Calculated properties

Q: What does r2SCAN+SOC give for neutral V_Rh (11-fold site) in SrRh6SbAs3 (No. 187) (supercell size: 33 atoms, reference: pure elements) (remark: doubtful: it includes the strain energy of another functional's geometry)?
A: The defect formation enthalpy ΔHf is 0.90 eV.

Task: estimate the r2SCAN meta-GGA result for neutral H_i in Na2RhF6 (No. 162) (supercell size: 27 atoms, reference: pure elements) (remark: doubtful).
Answer: defect formation enthalpy ΔHf -1.13 eV